DFT results

Compound; Space group; System; Functional; Remark; Result
Cd1 Cu1 Ga1 S3; Cc, monoclinic; donors: 5, acceptors: 5, bias: 0.3; Kwant, on bands from HSE06 with spin-orbit coupling; -; "tunneling current density at 0.3 V reverse bias 2.48 log₁₀ of A/cm²; zero-bias specific tunnel resistance -1.7 log₁₀ of Ω cm²; tunnel diode peak current density J_P -0.1 log₁₀ of A/cm²"
In2 Se4 Te1; I4/m, tetragonal; -; Kwant, on bands from HSE06 with spin-orbit coupling; for an indirect gap, without phonons; tunneling current density at 0.3 V reverse bias -2.43 log₁₀ of A/cm²